Simulation summary

1. amorphous HfO2 with a surface F density of 6.7 nm⁻², reaction Ru(dmbd)(CO)3 → Ru(dmbd)(CO)2* + CO (Ru(dmbd)(CO)3 = tricarbonyl(2,3-dimethylbutadiene)ruthenium), 1.19 nm² surface unit cell, gas-phase pressure of 10 Pa: transition-state theory on optB88-vdW//r2SCAN+rVV10 (remark: r2SCAN+rVV10 missed its lab check on sticking probabilities; one patch of a glass that a learned potential made; the slab has a lower form) log10 of the net turnover frequency in s⁻¹ at 150 °C, neglecting competing reactions -3.0, log10 of the net turnover frequency in s⁻¹ at 250 °C, neglecting competing reactions -2.8, log10 of the net turnover frequency in s⁻¹ at 350 °C, neglecting competing reactions -2.6, log10 of the net turnover frequency in s⁻¹ at 450 °C, neglecting competing reactions -2.4